First-principles data

1. orthorhombic Zr2SnPbH6 in #38: TPSS (remark: doubtful: it includes the strain energy of another functional's geometry) energy of mixing from ZrSnH3 and ZrPbH3 in the Cmcm structure 4.523 meV/atom